| Formula | Space group | Case | measured | Theory | Remark | Result |
|---|---|---|---|---|---|---|
| AgGaSe2 | Ibam | - | AgGaSe2 (I-42d): band gap = 1.83 eV (direct) | WC | - | computed smallest direct gap 1.316 eV |
| CsNbCl6 | R-3m | - | - | HSE06 | - | formation energy -1.60 eV per atom |
| Ta5Sb | P2/m | - | - | WC | - | density of states within about 0.2 eV of the Fermi level 0.693 states/eV per atom |
| Co4RhNiAl6 | Imm2 | -1% uniaxial strain along [001] | - | r2SCAN | doubtful | energy relative to the unstrained cell 1.075 meV/atom; uniaxial stress, positive in tension -2.617 GPa |
| Au2PbSb | P4/mmm | - | - | PBEsol | - | lowest optical phonon at the zone centre (negative if imaginary) 26.07 cm⁻¹ |
| CuInSe2 | Ima2 | Ima2 configuration | - | r2SCAN | - | energy relative to the P-4m2 order 29.14 meV/atom |
| Sr2AuGa | R3m | - | - | HSE06 | - | computed band gap 0.00 eV |
| MgScAl6 | P4/mmm | - | - | PET-OMAD-S (machine-learned potential) | - | volume 17.2 Å³ per atom |
| YFeB | P4/nmm | at 8 GPa | - | rMS-RPBEl | doubtful: it relaxed to a cell whose proportions differ from the given one's by over 8% | computed band gap 0.00 eV |
| In4SnSe8 | R3m | -1.5% uniaxial strain along [1-100] | - | PBEsol | - | volume 26.8 Å³ per atom |
| Hf4ZrSTe9 | Cm | - | - | r²SCAN+rVV10 | - | computed band gap 0.00 eV |
| α-B | R-3m | +1.6% strain along the [11-20] axis, no transverse cell relaxation | unstrained B (phase not stated): band gap = 1.55 eV (298 K) | HSE06 | - | computed band gap 2.17 eV |
| GaSc2B2P4N | Imm2 | - | - | r2SCAN | - | density of states within about 0.2 eV of the Fermi level 0.131 states/eV per atom |
| α-AgGaO2 | R-3m | +0.8% [0001] uniaxial strain | - | LAK | - | hole mass (harmonic mean over directions) 0.913 m_e; energy relative to the unstrained cell 0.837 meV/atom; uniaxial stress, positive in tension 3.406 GPa |
| stibnite Sb2S3 | Pnma | +1.5% uniaxial strain along [001], other dimensions held | - | r²SCAN+D3(BJ) | - | mean distance to the nearest neighbour 2.501 Å; shortest distance from Sb to its first shell of neighbours 2.465 Å; longest distance from Sb to its first shell of neighbours 2.831 Å |
| Al2TiO5 | Pnnm | biaxially strained by +1% in the (010) plane | - | r2SCAN | - | energy relative to the unstrained cell 1.788 meV/atom; mean in-plane stress, positive in tension 2.840 GPa |